Simulation summary

Task: estimate the HSE06 ΔSCF on r2SCAN+rVV10 geometries result for a surface Hf atom (bonded to 4 O and 2 F, and to Cl of the adsorbate; 1.0 Å below the adsorbate-free surface's top heavy atom; Hf-O 2.02 to 2.24 Å, Hf-F 2.08 to 2.11 Å, Hf-adsorbate Cl 2.75 Å) beside intact adsorbed AlCl3 on fluorinated monoclinic HfO2(001), with 7.6 bridging F per nm² (coverage 0.95 per nm²) (remark: its lab check passed, but had no case like this; one of several forms of this termination; the surface is metastable, as it has a lower form; its calibration, in a metal, may not carry over; less sure for a transition metal in a compound).
Answer: core-level Hf 4f7/2 binding energy (from the vacuum level of the adsorbate-free surface, calibrated to one measured line) 23.26 eV